Computed values

r2SCAN on HSE06 geometries gives interstitial Ta in zinc-blende GaAs [F-43m] (charge +2, spin 3/2, about Td symmetry, nucleus: As with 4 Ga at 2.48 to 2.54 Å and 1 Ta at 2.84 Å, 2.84 Å from the atom with the most spin, mean of 6 alike) (remark: the isotropic part lacks core polarization; in a test radical the isotropic part was over 25% off the all-electron value) an A_iso(⁷⁵As) of 6.79 MHz and a ⁷⁵As anisotropic HFCC (A∥ − A_iso)/2 of 12.6 MHz.
DD-r2SCAN predicts that the (N_O + Va_Zn) complex in IGZO [P2/m] (cation-ordered cell, site O (3 In + 1 Zn, mean distance 2.12 Å), after capturing an electron site O (2 Ga + 2 Zn, mean distance 1.99 Å), total moment 0 μB for q = +3 and 1 μB for q = +2) (remark: it has rearranged away from the named sites; the same atoms are lower as another defect; an unsure charge correction) has a (2+/3+) level relative to the valence band maximum of 2.13 eV and a (2+/3+) level's depth below the conduction band minimum of 1.95 eV.
LAK on r2SCAN geometries predicts that a Zn atom (bonded to 5 O at 2.01 to 2.25 Å) in amorphous Ga-Zn oxide (Ga:Zn = 1:1) (defect-free, quenched sample 7) (remark: such values missed their lab check; a learned potential made the glass) has a ⁶⁷Zn NQCC (C_Q) of 15.1 MHz.
collision-limit rate theory on r2SCAN-D4//ωB97X-D3(BJ) gives the reaction of Sc(CH3O)2Br with CH3OH to form Sc(CH3O)3 and HBr in the gas phase (remark: the same calculation in ωB97M-V missed its lab check on rates; no saddle was found, and the real rate may be far lower) a log10 rate constant (upper bound, cm3 molecule-1 s-1, 100 °C, high-P limit) of -16.7, a log10 rate constant (upper bound, cm3 molecule-1 s-1, 200 °C, high-P limit) of -15.2, a log10 rate constant (upper bound, cm3 molecule-1 s-1, 300 °C, high-P limit) of -14.3 and a log10 rate constant (upper bound, cm3 molecule-1 s-1, 400 °C, high-P limit) of -13.6.
r²SCAN gives the (Ge_Al + Si_Al) complex in wurtzite aluminum nitride [P6_3mc] (in the q = -2 charge state) an atoms-in-molecules (AIM) charge of one aluminum atom 3.9 Å from the defect's center of 2.40 e, an atoms-in-molecules (AIM) charge of one nitrogen atom 4.0 Å from the defect's center of -2.38 e, a mean QTAIM charge q(Al) of 2 atoms 4.2 Å from the centre of the defect of 2.41 e, a mean QTAIM charge q(Al) of 2 atoms 4.4 Å from the centre of the defect of 2.41 e, an atoms-in-molecules (AIM) charge of one aluminum atom 4.6 Å from the defect's center of 2.41 e and an atoms-in-molecules (AIM) charge of one nitrogen atom 5.7 Å from the defect's center of -2.41 e.
LC-ωPBE-D3(BJ)/SMD//B3LYP-D4 predicts that Cd–S bond cleavage in Cd(OH)(H2O)2-SH (a cluster model of CdS) by OH⁻ in aqueous solution (hydrolysis reaction, 3 additional explicit waters, etchant concentration 1 mol/L) (remark: this method missed its lab check; includes the metal's uptake of water; the metal may hold too few waters) has a Gibbs free energy of association of the separated reactants into the reactant complex at 25 °C of -9.4 kJ mol⁻¹, a relative free energy of the TS (Cd-O formation and Cd-S cleavage, separated reactants = 0, 25 °C) of 50.4 kJ mol⁻¹ and a G(product complex) − G(separated reactants) at 25 °C of 43.4 kJ mol⁻¹.
ωB97M-V/SMD//B3LYP-D4 predicts that the attack of aqueous OH⁻ that breaks the Si–Si bond of the Si cluster model SiH3-SiH3 (4 extra explicit H2O, [etchant] = 1 M, associative pathway) (remark: this method missed its lab check) has an electronic energy change on forming the reactant complex from the isolated reactants of -18.5 kJ mol⁻¹, an electronic energy of transition state 1 (silicon–oxygen bond formation) referenced to the infinitely separated reactants of -11.3 kJ mol⁻¹, an electronic energy of adduct IM1 with respect to the separated reactants of -25.2 kJ mol⁻¹, an E_elec of the Si–Si cleavage transition state TS2 relative to the sum of the isolated reactant energies of -19.1 kJ mol⁻¹, an electronic energy of IM2 (bond cleaved, new group attached to the centre) with respect to the isolated reactants of -25.9 kJ mol⁻¹ and an electronic energy of TS3 (H transfer) relative to the separated reactants of -16.3 kJ mol⁻¹.
CCSD(T)//ωB97X-D3(BJ) gives gaseous Te(NH2)(NEt2) (name: amido(diethylamido)tellurium) (remark: not checked against measurements; the ion is at best metastable) an adiabatic ionisation energy of 7.10 eV.